ωB97X-D3(BJ) gives the transition state of the gas-phase protolysis Sn(CH3)Cl3 + HCl → SnCl4 + CH4 (singlet path) a breaking Sn–C bond length of 2.28 Å, a Mayer bond order of the breaking Sn–C bond of 0.69, a breaking H–Cl bond length of 1.61 Å, a Mayer bond order of the breaking H–Cl bond of 0.43, a d(Sn–Cl) of the forming bond of 2.63 Å and a Mayer bond order of the incipient Sn···Cl bond of 0.54.